We ran r2SCAN on W_Ta substitutional defect in amorphous Ta4N (mean value over the sites sampled) (remark: not checked against measurements; a learned potential made the glass) and found that its substitutional energy with respect to bulk tungsten and bulk tantalum is 0.55 eV.
When a shorted capacitor of polar (Pca21) ZrO2 (111) between Si-ended CoSi2(111) electrodes (6 cation planes thick, fluorite-type CoSi2 strained to fit the film, abrupt single-domain model, polarization counted from cubic fluorite) is calculated with PBEsol with a finer k-mesh on r2SCAN+rVV10 geometries (remark: the same calculation in HSE06 missed its lab check), the electron barrier height for polarization directed away from the interface is 1.11 eV, the φ_Bn at the interface where P points from the film into the electrode is 1.21 eV, the Schottky barrier for holes Φ_Bp (P away from the contact) is 2.75 eV and the hole Schottky barrier height with polarization pointing toward the interface is 2.64 eV.